Computed values

Ag12AlSn3 [P4/mmm], Au substituting for Ag (site 1 of 5), 8.33% Au by PBEsol (remark: doubtful) → near-Fermi-level density of states (DOS, window half-width ≈ 0.4 eV) 0.273 states/eV per atom
NaCa3RuO6 [R-3c], Mn substituting for Ru, 1 in 4 by HSE06 (remark: not the ground state; doubtful: it includes the strain energy of another functional's geometry) → substitutional energy 0.04 eV
Sr2Cu [I4/mcm] by r2SCAN → lattice parameter along the a axis 7.685 Å, cell length c 7.215 Å
Sc6Se5S(010) [C2/m], 11.4 Å film by PBEsol → near-Fermi-level density of states (DOS, window half-width ≈ 0.2 eV) 0.378 states/eV per atom